Calculated properties

At the HSE06 level, Na(Mg)-N(O) in B1 magnesium monoxide (charge +3, spin 1/2, about C1 symmetry, nucleus: Na with 5 O at 2.13 to 2.27 Å and 1 N at 2.31 Å, part of the defect, 2.31 Å from the atom with the most spin) shows a quadrupole coupling eQVzz/h of ²³Na of 3.77 MHz, a field-gradient asymmetry η of 0.16, a net spin on the atom (in its Voronoi cell) of 0.000 electrons and a net s spin on the atom (in its PAW sphere) of -0.001 electrons.

According to r²SCAN on HSE06 geometries, Naᵢ-Pt(Si) in diamond cubic elemental silicon (charge 0, spin 1/2, about C1 symmetry, nucleus: Na with 9 Si at 2.51 to 2.83 Å and 1 Pt at 2.67 Å, part of the defect, 2.67 Å from the atom with the most spin) (remark: the ground state is unsure) has a quadrupole coupling eQVzz/h of ²³Na of -0.85 MHz and a net spin on the atom (in its Voronoi cell) of 0.008 electrons.